Calculated properties

| compound | symmetry | case | functional | remark | result |
|---|---|---|---|---|---|
| Ir2Ge3 | C2/c | - | PBEsol | - | computed band gap 0.0 eV |
| barium magnesium tungstate (Ba2MgWO6) | P4/mmm | ordered P4/mmm structure with 67% unlike-atom pairs | LDA | - | computed band gap 1.3 eV |
| HgTlN3O6 | R3 | - | HSE06 | - | electron effective mass 0.46 mₑ |
| NiAuAl4 | P3m1 | - | EAM (force field) | doubtful: it relaxed to a cell whose proportions differ from the given one's by over 8% | mean atomic volume 16 Å³/atom |